Relaxed structures from a DFT study of Mn on Ge's site at the 90° Shockley partial in Ge (Fd-3m)

They can include metastable forms and reference structures, such as a clean host or a free molecule. Learned potentials proposed many of the starting structures, and made any amorphous part.

The defect in the dipole's cell (Ge575Mn, charge +1, net moment 3.9 μB), relaxed in r2SCAN:
576
Lattice="19.6666 -19.7399 -0.006 21.9507 19.7399 -0.0039 0 0 16.0607" pbc="T T T"
Ge 17.177 -13.562 0.043
Ge 24.101 -13.559 0.04
Ge 19.49 -12.741 0.035
Ge 26.37 -12.692 0.031
Ge 12.453 -10.285 0.032
Ge 19.457 -10.277 -0.006
Ge 14.792 -9.451 -0.003
Ge 10.133 -6.041 0.049
Ge 32.069 6.042 0.04
Ge 34.401 6.948 0.044
Ge 27.42 9.453 -0.003
Ge 29.757 10.289 0.029
Ge 15.829 12.705 0.018
Ge 22.715 12.744 0.034
Ge 18.1 13.567 0.032
Ge 25.027 13.564 0.045
Ge 21.932 -16.856 0.096
Ge 17.277 -16.026 0.082
Ge 7.802 -6.945 0.053
Ge 10.123 -3.518 0.071
Ge 33.152 -3.022 0.097
Ge 5.278 -2.87 0.112
Ge 36.916 2.875 0.089
Ge 9.04 3.03 0.117
Ge 32.058 3.515 0.057
Ge 4.538 3.726 0.1
Ge 17.997 16.023 0.086
Ge 24.922 16.028 0.088
Ge 20.268 16.863 0.09
Ge 39.584 -0.417 0.159
Ge 2.58 0.42 0.194
Ge 37.205 0.408 0.205
Ge 4.936 -0.409 0.265
Ge 32.624 -0.648 0.483
Ge 9.488 0.651 0.549
Ge 30.259 -0.653 1.499
Ge 11.866 0.667 1.492
Ge 16.452 -0.414 1.766
Ge 18.813 0.41 1.829
Ge 25.718 0.424 1.81
Ge 29.776 -10.226 1.941
Ge 32.089 -7.095 1.941
Ge 25.224 -6.991 1.946
Ge 20.66 -6.165 1.946
Ge 27.523 -6.188 1.926
Ge 20.773 -3.701 1.908
Ge 27.583 -3.748 1.887
Ge 13.732 -3.629 1.9
Ge 29.895 -3.046 1.879
Ge 16.135 -2.864 1.895
Ge 23.103 -2.861 1.9
Ge 23.376 -0.406 1.85
Ge 19.105 2.863 1.89
Ge 26.069 2.871 1.905
Ge 12.309 3.049 1.864
Ge 28.47 3.636 1.908
Ge 21.438 3.703 1.901
Ge 14.623 3.754 1.878
Ge 14.681 6.195 1.92
Ge 21.549 6.167 1.944
Ge 16.983 6.996 1.94
Ge 10.121 7.098 1.94
Ge 12.434 10.23 1.947
Ge 20.656 -13.564 2.049
Ge 15.99 -12.747 2.045
Ge 22.951 -12.735 2.041
Ge 15.968 -10.272 2.009
Ge 22.912 -10.278 1.996
Ge 18.297 -9.456 1.996
Ge 11.289 -9.423 2.041
Ge 25.204 -9.437 1.985
Ge 18.332 -6.989 1.955
Ge 11.305 -6.912 2.044
Ge 34.359 -6.244 2.03
Ge 13.663 -6.115 1.959
Ge 28.545 6.123 1.962
Ge 7.849 6.256 2.05
Ge 30.903 6.92 2.036
Ge 23.879 6.991 1.952
Ge 17.002 9.443 1.979
Ge 30.921 9.431 2.038
Ge 23.913 9.459 1.995
Ge 19.294 10.281 1.992
Ge 26.241 10.277 2.008
Ge 19.253 12.74 2.034
Ge 26.217 12.752 2.047
Ge 21.547 13.568 2.046
Ge 18.47 -16.85 2.096
Ge 20.764 -16.023 2.093
Ge 13.665 -13.587 2.059
Ge 6.591 -6.146 2.066
Ge 34.296 -3.811 2.086
Ge 6.511 -3.67 2.106
Ge 36.518 -2.887 2.098
Ge 8.83 -2.768 2.118
Ge 33.37 2.782 2.092
Ge 5.687 2.896 2.118
Ge 35.692 3.677 2.087
Ge 7.91 3.824 2.112
Ge 21.436 16.028 2.09
Ge 23.73 16.854 2.102
Ge 1.453 -0.42 2.187
Ge 40.712 0.422 2.164
Ge 36.127 -0.436 2.257
Ge 6.051 0.443 2.295
Ge 33.74 0.332 2.403
Ge 8.431 -0.325 2.485
Ge 12.933 -0.312 3.576
Ge 29.261 0.316 3.598
Ge 26.868 -0.417 3.772
Ge 15.334 0.424 3.752
Ge 28.629 -7.027 3.934
Ge 30.945 -6.326 3.934
Ge 24.113 -6.148 3.949
Ge 30.949 -3.925 3.905
Ge 17.282 -3.698 3.911
Ge 24.22 -3.688 3.91
Ge 19.641 -2.876 3.911
Ge 26.537 -2.866 3.888
Ge 12.562 -2.761 3.9
Ge 19.921 -0.42 3.852
Ge 22.266 0.426 3.861
Ge 29.642 2.768 3.904
Ge 15.674 2.872 3.879
Ge 22.566 2.881 3.912
Ge 17.994 3.691 3.902
Ge 24.924 3.707 3.916
Ge 11.259 3.931 3.897
Ge 18.097 6.152 3.944
Ge 11.263 6.333 3.936
Ge 13.579 7.032 3.935
Ge 26.37 -12.691 4.045
Ge 12.455 -10.282 4.047
Ge 19.46 -10.274 4.008
Ge 26.337 -10.256 3.997
Ge 14.793 -9.448 4.012
Ge 21.771 -9.448 3.998
Ge 28.628 -9.446 3.95
Ge 14.824 -6.964 3.972
Ge 21.804 -6.986 3.958
Ge 17.177 -6.166 3.957
Ge 25.032 6.174 3.961
Ge 20.408 6.988 3.956
Ge 27.384 6.974 3.973
Ge 13.581 9.452 3.956
Ge 20.439 9.451 3.996
Ge 27.417 9.459 4.013
Ge 15.873 10.263 3.992
Ge 22.75 10.277 4.008
Ge 29.755 10.292 4.045
Ge 15.839 12.698 4.036
Ge 22.715 12.742 4.048
Ge 18.106 13.566 4.048
Ge 21.932 -16.856 4.108
Ge 17.285 -16.021 4.097
Ge 17.181 -13.558 4.058
Ge 24.102 -13.559 4.054
Ge 19.493 -12.738 4.05
Ge 7.802 -6.944 4.069
Ge 10.133 -6.04 4.064
Ge 10.122 -3.517 4.087
Ge 33.17 -3.022 4.107
Ge 5.278 -2.87 4.125
Ge 36.928 2.878 4.105
Ge 9.039 3.029 4.132
Ge 32.084 3.526 4.069
Ge 4.537 3.726 4.114
Ge 32.075 6.049 4.055
Ge 34.407 6.954 4.058
Ge 25.027 13.562 4.059
Ge 18.005 16.022 4.098
Ge 24.922 16.026 4.102
Ge 20.276 16.863 4.107
Ge 39.614 -0.414 4.186
Ge 2.579 0.42 4.199
Ge 37.256 0.415 4.236
Ge 4.935 -0.41 4.274
Ge 32.713 -0.64 4.504
Ge 9.486 0.65 4.564
Ge 30.353 -0.659 5.506
Ge 11.863 0.666 5.508
Ge 16.454 -0.414 5.788
Ge 25.761 0.421 5.806
Ge 27.531 -6.183 5.938
Ge 20.779 -3.699 5.922
Ge 27.595 -3.743 5.902
Ge 13.733 -3.628 5.917
Ge 29.909 -3.037 5.891
Ge 16.136 -2.863 5.913
Ge 23.112 -2.859 5.915
Ge 23.404 -0.405 5.855
Ge 18.816 0.411 5.859
Ge 19.104 2.865 5.911
Ge 26.08 2.872 5.915
Ge 12.308 3.048 5.88
Ge 28.481 3.643 5.919
Ge 21.438 3.703 5.925
Ge 14.621 3.755 5.896
Ge 14.68 6.196 5.94
Ge 15.971 -10.269 6.024
Ge 22.916 -10.274 6.01
Ge 29.776 -10.225 5.955
Ge 18.3 -9.453 6.011
Ge 25.208 -9.433 5.999
Ge 32.089 -7.089 5.952
Ge 18.335 -6.986 5.97
Ge 25.23 -6.986 5.961
Ge 20.665 -6.162 5.961
Ge 34.363 -6.249 6.042
Ge 13.664 -6.113 5.975
Ge 28.548 6.126 5.974
Ge 21.549 6.167 5.963
Ge 16.983 6.993 5.955
Ge 23.879 6.991 5.975
Ge 10.12 7.1 5.955
Ge 17.004 9.438 5.994
Ge 23.912 9.459 6.014
Ge 12.433 10.236 5.961
Ge 19.296 10.28 6.008
Ge 26.241 10.276 6.027
Ge 19.257 12.738 6.049
Ge 18.48 -16.846 6.111
Ge 20.771 -16.018 6.108
Ge 13.671 -13.583 6.074
Ge 20.661 -13.559 6.063
Ge 15.995 -12.743 6.06
Ge 22.955 -12.732 6.055
Ge 11.29 -9.42 6.055
Ge 11.305 -6.91 6.059
Ge 6.589 -6.145 6.082
Ge 34.305 -3.817 6.098
Ge 6.508 -3.669 6.121
Ge 36.527 -2.887 6.109
Ge 8.828 -2.768 6.133
Ge 33.384 2.779 6.109
Ge 5.685 2.895 6.133
Ge 35.702 3.682 6.1
Ge 7.908 3.824 6.127
Ge 7.848 6.256 6.065
Ge 30.907 6.924 6.05
Ge 30.922 9.433 6.053
Ge 26.216 12.752 6.064
Ge 21.551 13.566 6.061
Ge 21.443 16.025 6.105
Ge 23.735 16.854 6.117
Ge 1.475 -0.419 6.202
Ge 40.749 0.429 6.179
Ge 36.163 -0.433 6.273
Ge 6.043 0.442 6.31
Ge 33.782 0.332 6.435
Ge 8.426 -0.325 6.5
Ge 12.928 -0.312 7.591
Ge 29.297 0.33 7.579
Ge 26.903 -0.413 7.779
Ge 15.326 0.424 7.766
Ge 28.633 -7.021 7.95
Ge 30.948 -6.316 7.949
Ge 30.962 -3.915 7.923
Ge 17.29 -3.696 7.927
Ge 24.231 -3.682 7.925
Ge 19.652 -2.874 7.929
Ge 26.551 -2.861 7.904
Ge 12.56 -2.762 7.915
Ge 19.951 -0.419 7.872
Ge 22.316 0.42 7.886
Ge 29.658 2.776 7.913
Ge 15.672 2.871 7.894
Ge 22.579 2.878 7.93
Ge 17.991 3.694 7.919
Ge 24.94 3.695 7.937
Ge 11.258 3.932 7.912
Ge 19.464 -10.27 8.024
Ge 26.339 -10.253 8.011
Ge 14.797 -9.445 8.027
Ge 21.775 -9.444 8.013
Ge 28.63 -9.441 7.964
Ge 14.828 -6.961 7.987
Ge 21.809 -6.981 7.973
Ge 17.181 -6.163 7.973
Ge 24.119 -6.144 7.963
Ge 18.095 6.155 7.961
Ge 25.039 6.165 7.979
Ge 11.262 6.335 7.951
Ge 13.576 7.041 7.953
Ge 20.406 6.991 7.973
Ge 27.391 6.964 7.992
Ge 13.576 9.464 7.976
Ge 20.438 9.454 8.013
Ge 27.42 9.453 8.032
Ge 15.874 10.258 8.005
Ge 22.75 10.28 8.025
Ge 15.842 12.69 8.047
Ge 21.932 -16.855 8.126
Ge 17.294 -16.015 8.111
Ge 17.187 -13.552 8.073
Ge 24.102 -13.558 8.07
Ge 19.499 -12.733 8.065
Ge 26.371 -12.689 8.06
Ge 12.458 -10.277 8.061
Ge 7.801 -6.943 8.084
Ge 10.133 -6.04 8.079
Ge 10.121 -3.517 8.102
Ge 33.188 -3.021 8.117
Ge 5.278 -2.869 8.143
Ge 36.94 2.884 8.118
Ge 9.038 3.03 8.147
Ge 32.096 3.535 8.079
Ge 4.537 3.727 8.13
Ge 32.081 6.056 8.068
Ge 34.413 6.959 8.072
Ge 29.756 10.292 8.06
Ge 22.715 12.744 8.066
Ge 18.109 13.562 8.062
Ge 25.027 13.564 8.077
Ge 18.012 16.016 8.109
Ge 24.921 16.028 8.12
Ge 20.281 16.861 8.118
Ge 39.649 -0.413 8.191
Ge 2.577 0.421 8.225
Ge 37.311 0.426 8.233
Ge 4.934 -0.409 8.296
Ge 32.735 -0.638 8.506
Ge 9.483 0.651 8.579
Ge 30.373 -0.633 9.503
Ge 11.861 0.666 9.523
Ge 16.451 -0.414 9.797
Ge 20.792 -3.695 9.94
Ge 27.608 -3.733 9.921
Ge 13.732 -3.628 9.931
Ge 29.92 -3.013 9.907
Ge 16.135 -2.863 9.925
Ge 23.131 -2.856 9.936
Ge 23.464 -0.407 9.889
Ge 18.813 0.411 9.862
Ge 25.857 0.401 9.861
Ge 19.106 2.865 9.923
Ge 26.101 2.86 9.94
Ge 12.307 3.048 9.895
Ge 28.499 3.618 9.946
Ge 21.439 3.704 9.937
Ge 14.62 3.754 9.909
Ge 15.975 -10.263 10.039
Ge 22.918 -10.272 10.026
Ge 29.775 -10.219 9.971
Ge 18.304 -9.449 10.026
Ge 25.209 -9.429 10.014
Ge 32.077 -7.062 9.981
Ge 18.34 -6.982 9.985
Ge 25.234 -6.981 9.976
Ge 20.671 -6.159 9.977
Ge 27.534 -6.175 9.952
Ge 13.664 -6.113 9.989
Ge 28.558 6.112 9.997
Ge 14.68 6.195 9.952
Ge 21.55 6.168 9.976
Ge 16.981 6.996 9.973
Ge 23.88 6.991 9.988
Ge 10.121 7.104 9.971
Ge 17.002 9.443 10.013
Ge 23.913 9.459 10.028
Ge 12.427 10.255 9.983
Ge 19.294 10.281 10.024
Ge 26.242 10.275 10.042
Ge 18.474 -16.847 10.131
Ge 20.768 -16.019 10.126
Ge 13.68 -13.572 10.088
Ge 20.66 -13.56 10.08
Ge 16.002 -12.736 10.074
Ge 22.954 -12.731 10.071
Ge 11.292 -9.419 10.07
Ge 11.306 -6.91 10.074
Ge 34.366 -6.26 10.053
Ge 6.59 -6.146 10.098
Ge 34.311 -3.837 10.105
Ge 6.509 -3.669 10.137
Ge 36.529 -2.897 10.115
Ge 8.828 -2.768 10.149
Ge 33.403 2.8 10.116
Ge 5.686 2.897 10.149
Ge 35.715 3.696 10.112
Ge 7.909 3.826 10.143
Ge 7.849 6.26 10.08
Ge 30.911 6.926 10.064
Ge 30.923 9.435 10.067
Ge 19.255 12.739 10.067
Ge 26.217 12.752 10.08
Ge 21.549 13.569 10.079
Ge 21.438 16.029 10.124
Ge 23.731 16.856 10.137
Ge 1.463 -0.418 10.229
Ge 36.226 -0.436 10.25
Ge 40.728 0.425 10.213
Ge 6.047 0.443 10.328
Ge 33.891 0.367 10.369
Ge 8.428 -0.325 10.517
Ge 12.93 -0.312 11.605
Ge 29.553 0.267 11.698
Ge 27.049 -0.433 11.844
Ge 15.329 0.424 11.779
Ge 17.287 -3.696 11.939
Ge 24.248 -3.683 11.947
Ge 19.648 -2.874 11.938
Ge 26.576 -2.863 11.939
Ge 12.561 -2.762 11.93
Ge 19.938 -0.419 11.873
Ge 22.294 0.422 11.876
Ge 29.702 2.763 11.945
Ge 15.673 2.871 11.908
Ge 22.578 2.878 11.939
Ge 17.992 3.694 11.932
Ge 24.94 3.697 11.945
Ge 11.258 3.932 11.927
Ge 19.463 -10.272 12.04
Ge 26.34 -10.247 12.027
Ge 14.798 -9.443 12.042
Ge 21.775 -9.445 12.029
Ge 28.631 -9.433 11.981
Ge 14.828 -6.96 12.001
Ge 21.812 -6.982 11.99
Ge 28.632 -7.008 11.968
Ge 30.931 -6.262 11.977
Ge 17.181 -6.163 11.986
Ge 24.124 -6.143 11.982
Ge 30.935 -3.837 11.982
Ge 18.096 6.154 11.975
Ge 25.038 6.166 11.99
Ge 11.262 6.335 11.965
Ge 13.577 7.037 11.963
Ge 20.407 6.991 11.987
Ge 27.392 6.962 12.005
Ge 13.578 9.458 11.983
Ge 20.438 9.454 12.028
Ge 27.421 9.451 12.045
Ge 15.87 10.265 12.025
Ge 22.75 10.279 12.039
Ge 21.933 -16.854 12.142
Ge 17.283 -16.022 12.131
Ge 17.181 -13.558 12.09
Ge 24.103 -13.555 12.085
Ge 19.494 -12.737 12.082
Ge 26.372 -12.685 12.076
Ge 12.46 -10.274 12.077
Ge 7.802 -6.945 12.099
Ge 10.133 -6.041 12.094
Ge 10.122 -3.518 12.117
Ge 33.193 -3.005 12.101
Ge 36.924 2.877 12.14
Ge 32.107 3.553 12.091
Ge 4.539 3.729 12.146
Ge 32.09 6.067 12.079
Ge 34.417 6.965 12.087
Ge 29.757 10.29 12.075
Ge 15.833 12.701 12.072
Ge 22.715 12.744 12.08
Ge 18.103 13.564 12.079
Ge 25.027 13.564 12.092
Ge 18 16.02 12.126
Ge 24.922 16.028 12.136
Ge 20.272 16.863 12.141
Ge 5.278 -2.87 12.159
Ge 39.609 -0.415 12.231
Ge 2.581 0.422 12.242
Ge 9.039 3.03 12.162
Ge 32.706 -0.609 12.272
Ge 4.936 -0.408 12.312
Ge 37.244 0.413 12.281
Ge 9.485 0.651 12.595
Ge 11.863 0.667 13.538
Mn 30.699 -0.497 13.759
Ge 16.453 -0.414 13.81
Ge 25.791 0.401 13.817
Ge 20.782 -3.699 13.949
Ge 13.733 -3.628 13.945
Ge 16.135 -2.864 13.94
Ge 23.115 -2.86 13.942
Ge 23.421 -0.407 13.871
Ge 18.815 0.411 13.874
Ge 19.106 2.864 13.936
Ge 26.096 2.856 13.941
Ge 12.308 3.049 13.909
Ge 21.439 3.703 13.947
Ge 14.622 3.754 13.923
Ge 22.919 -10.27 14.042
Ge 29.774 -10.222 13.984
Ge 18.297 -9.457 14.042
Ge 25.211 -9.426 14.031
Ge 32.075 -7.08 13.974
Ge 18.334 -6.988 13.999
Ge 25.238 -6.976 13.996
Ge 20.664 -6.164 13.99
Ge 27.541 -6.169 13.979
Ge 13.664 -6.114 14.004
Ge 27.647 -3.721 13.956
Ge 29.922 -2.891 13.996
Ge 28.501 3.616 13.954
Ge 28.556 6.109 14.007
Ge 14.68 6.195 13.966
Ge 21.55 6.167 13.99
Ge 16.982 6.996 13.987
Ge 23.88 6.991 14
Ge 10.12 7.101 13.984
Ge 17.002 9.442 14.027
Ge 23.913 9.459 14.042
Ge 12.43 10.241 13.986
Ge 19.294 10.283 14.039
Ge 18.474 -16.847 14.146
Ge 20.768 -16.019 14.141
Ge 13.66 -13.591 14.105
Ge 20.66 -13.559 14.095
Ge 15.988 -12.751 14.091
Ge 22.955 -12.73 14.087
Ge 15.967 -10.274 14.054
Ge 11.291 -9.421 14.086
Ge 11.306 -6.911 14.09
Ge 34.346 -6.235 14.072
Ge 6.591 -6.146 14.112
Ge 34.279 -3.801 14.124
Ge 36.51 -2.9 14.138
Ge 33.351 2.776 14.14
Ge 35.683 3.668 14.133
Ge 7.848 6.258 14.095
Ge 30.91 6.92 14.079
Ge 30.923 9.43 14.083
Ge 26.243 10.275 14.055
Ge 19.253 12.741 14.082
Ge 26.218 12.751 14.093
Ge 21.548 13.567 14.093
Ge 21.437 16.026 14.139
Ge 6.51 -3.669 14.152
Ge 8.829 -2.768 14.164
Ge 1.464 -0.419 14.241
Ge 40.731 0.426 14.226
Ge 5.686 2.897 14.164
Ge 7.91 3.825 14.158
Ge 23.73 16.855 14.15
Ge 36.069 -0.46 14.281
Ge 6.048 0.443 14.343
Ge 33.624 0.303 14.398
Ge 8.43 -0.325 14.532
Ge 12.931 -0.312 15.619
Ge 29.173 0.252 15.606
Ge 15.33 0.424 15.793
Ge 26.522 -2.869 15.936
Ge 12.562 -2.762 15.945
Ge 19.937 -0.42 15.887
Ge 26.816 -0.416 15.855
Ge 22.292 0.422 15.888
Ge 15.673 2.871 15.922
Ge 17.992 3.693 15.946
Ge 11.259 3.932 15.942
Ge 26.336 -10.256 16.043
Ge 21.768 -9.451 16.044
Ge 28.628 -9.45 15.997
Ge 14.824 -6.965 16.016
Ge 21.8 -6.989 16.004
Ge 28.628 -7.029 15.986
Ge 30.944 -6.342 15.985
Ge 17.177 -6.166 16.002
Ge 24.107 -6.152 15.996
Ge 30.937 -3.94 15.954
Ge 17.285 -3.698 15.954
Ge 24.214 -3.695 15.958
Ge 19.646 -2.876 15.952
Ge 29.622 2.717 15.968
Ge 22.576 2.878 15.951
Ge 24.937 3.697 15.95
Ge 18.096 6.153 15.989
Ge 25.038 6.166 16.002
Ge 11.262 6.335 15.98
Ge 13.578 7.037 15.977
Ge 20.407 6.99 16
Ge 27.39 6.965 16.015
Ge 13.578 9.459 15.996
Ge 20.438 9.453 16.041
Ge 15.869 10.268 16.036
Ge 22.75 10.279 16.053
